First-principles data

HSE06 run on CdIn2SnN4 [Pc] finished: theoretical smallest direct band-gap energy E_g,dir = 0.67 eV, theoretical E_gap with SO coupling = 0.67 eV